First-principles data

Task: estimate the r2SCAN meta-GGA result for CaAg2HfO4 in P2/c.
Answer: calculated density 6.74 g/cm^3, ΔE vs. competing phases 16 meV atom⁻¹ and atomisation energy per atom 5.52 eV per atom

Task: estimate the r2SCAN meta-GGA result for Zr2W3B3 in P21/m.
Answer: calculated density 12.12 g/cm^3, ΔE vs. competing phases 75 meV atom⁻¹, atomisation energy per atom 7.28 eV per atom and DOS(E_F) 0.29 per eV per atom

Task: estimate the r2SCAN meta-GGA result for ScRuAs in P-62m.
Answer: calculated density 7.57 g/cm^3, ΔE vs. competing phases -1 meV atom⁻¹, atomisation energy per atom 5.46 eV per atom and DOS(E_F) 0.31 per eV per atom

Q: What does r2SCAN+rVV10 give for Y3RuSb6 in P21?
A: The calculated density is 6.82 g/cm^3, the ΔE vs. competing phases is 93 meV atom⁻¹, the atomisation energy per atom is 4.49 eV per atom and the DOS(E_F) is 0.25 per eV per atom.